Computed values

crystal & symmetry & case & theory & volume [Å3/atom] \\
\hline
Ir-Al compound Ir$_3$Al & I4/mcm, No. 140 & +1% isotropic strain within the (001) plane & DFT-PBEsol & 14 \\